Simulation summary

With r2SCAN, against HSE06's band edges, we obtain for P$_{\mathrm{S}}$ in Al$_{6}$Cu$_{3}$Li$_{3}$S$_{13}$SeZn$_{2}$ in P1 an acceptor transition level relative to the valence band maximum of 0.39 eV and a deepest defect transition level, from the nearer of the VBM and CBM of 0.39 eV. With a hydrogen-like model (on r2SCAN's band mass), we obtain for interstitial H in BaNb2O4 in Pbcm (remark: a hydrogen-like estimate) an acceptor transition level relative to the valence band maximum of 0.04 eV and a deepest defect transition level, from the nearer of the VBM and CBM of 0.04 eV. Calculations on Zn$_{\mathrm{Ga}}$ in Ga$_{2}$N$_{4}$SnZn in Pc with r2SCAN, against HSE06's band edges yield an acceptor transition level relative to the valence band maximum of 0.22 eV and a deepest defect transition level, from the nearer of the VBM and CBM of 0.22 eV. Calculations on V$_{\mathrm{Li}}$ in In$_{2}$Li$_{2}$Mg$_{5}$O$_{9}$ in Cm with r2SCAN+rVV10, against HSE06's band edges yield an acceptor transition level relative to the valence band maximum of 1.52 eV and a deepest defect transition level, from the nearer of the VBM and CBM of 1.52 eV. Calculations on Al$_{\mathrm{Si}}$ in Ge$_{2}$N$_{4}$Si in R$\bar{3}$ with r2SCAN, against HSE06's band edges yield an acceptor transition level relative to the valence band maximum of 0.99 eV, a deepest defect transition level, from the nearer of the VBM and CBM of 0.99 eV, an E$_{peak}$ of the acceptor emission of 2.80 eV and a classical capture barrier of 2.62 eV. Calculations on Si on P's site in In2GaAlP4 in Pc with r2SCAN+rVV10, against HSE06's band edges yield an acceptor transition level relative to the valence band maximum of 0.18 eV, a deepest defect transition level, from the nearer of the VBM and CBM of 0.18 eV, an E$_{peak}$ of the acceptor emission of 2.03 eV and a classical capture barrier of 10.51 eV. Calculations on N$_{\mathrm{O}}$ in B$_{2}$Ge$_{2}$O$_{5}$ in C2/c with r2SCAN+rVV10, against HSE06's band edges (remark: relaxed again to an a axis 10% shorter than its try's) yield an acceptor transition level relative to the valence band maximum of 2.23 eV and a deepest-level depth for N of 2.23 eV. Calculations on As on Se's site in CaGeOSe2 in P212121 with r2SCAN+rVV10, against HSE06's band edges yield an acceptor transition level relative to the valence band maximum of 1.57 eV, a deepest defect transition level, from the nearer of the VBM and CBM of 1.57 eV, an E$_{peak}$ of the acceptor emission of 1.38 eV and a classical capture barrier of 1.09 eV. Calculations on K on Sr's site in Sr2GaTaO6 in I4/m with r2SCAN, against HSE06's band edges yield an acceptor transition level relative to the valence band maximum of 0.64 eV and a deepest defect transition level, from the nearer of the VBM and CBM of 0.64 eV.